DFT results

| Formula | Space group | Theory | Remark | E_f [eV/atom] | observed |
|---|---|---|---|---|---|
| cubic AlRu2Nb | Fm-3m, No. 225 | DFT (LDA) | - | -0.6 | - |
| MgSe2 | Pnnm | r2SCAN+rVV10 | - | -1.0 | - |
| Mn5Mo | C2/m | DFT-PBEsol | - | 0.1 | - |
| tetragonal Pd4YMg3 | P4/mmm, No. 123 | OFR2 | - | -0.7 | - |
| cubic ZnNiCoMn | F-43m, No. 216 | WC | - | -0.1 | - |
| Sn2Ge3S2Te3 | Cm | PET-MAD-S 1.6 (machine-learned potential) | - | -0.2 | - |
| Nb3HfCN3 | I4mm | MACE-MPA-0 (machine-learned potential) | - | -1.1 | - |
| tetragonal SnAu8 | I4/mmm, No. 139 | PET-OMat-S (machine-learned potential) | - | 0.0 | - |
| Pb3Ge2SeTe4 | R3m | DFT-r2SCAN | doubtful: it includes the strain energy of another functional's geometry | -0.3 | - |
| monoclinic WMoO4Cl4 | Pm, No. 6 | DFT (LDA) | - | -1.8 | - |
| ZrPd3Au2 | Cmmm | optB86b-vdW | doubtful: it includes the strain energy of another functional's geometry | -0.6 | - |
| Ta3Al | Cmcm | SevenNet-l3i5 (machine-learned potential) | - | -0.1 | Ta3Al (phase not stated): formation enthalpy = -37.2 kJ/mol (298 K, Knudsen effusion mass spectrometry) |
| tetragonal PbCa3S4 | P4/mmm, No. 123 | DFT (LDA) | - | -1.9 | - |
| rhombohedral SnSrF6 | R-3, No. 148 | DFT-r2SCAN | - | -3.3 | - |
| monoclinic CdZn5S4Te2 | Cm, No. 8 | DFT-PBEsol | - | -0.6 | - |
| tetragonal Cd5SeTe4 | I-4m2, No. 119 | DFT (LDA) | doubtful: it includes the strain energy of another functional's geometry | -0.4 | - |